Calculated properties

crystal & symmetry & functional & remark & excess enthalpy over a mechanical mixture of P2/m Li₂ThGeSe₄ and P2/m Li₂ThGeS₄ [meV per atom] \\
\hline
Li₂ThGeSe₃S & Pm, No. 6 & PET-MAD-S 1.6 (machine-learned potential) & doubtful: the cell and its end members may not have kept one structure & -5.496 \\